Calculated properties

Crystal & Case & Method & Remark & Closest approach of the molecule's H to any surface O atom [Å] & Total Bader charge of the adsorbed molecule [e] \\
\hline
amorphous SiO₂ surface with OH groups at a density of 4.1 nm⁻², following the adsorption step Ru(PhEt)(Et-chd) + O-H* → O-Ru(PhEt)(Et-chd·H)* & H2 adsorbed, lateral cell area: 1.45 nm² & r2SCAN+rVV10 & one patch of a glass that a learned potential made; the precursor's own reaction is doubtful; the slab has a lower form & 2.64 & 0.00 \\